Computed values

LC-ωPBE-D3(BJ)/SMD//B3LYP-D4 with no outer waters predicts that the aqueous equilibrium [SnCl(H2O)3]⁺ + Cl⁻ ⇌ [SnCl2(H2O)2] + H2O (remark: the same calculation in ωB97M-V/SMD missed its lab check; the method's mean absolute error on like measurements is 8.8 log units) has a log K for binding at 25 °C of 10.2.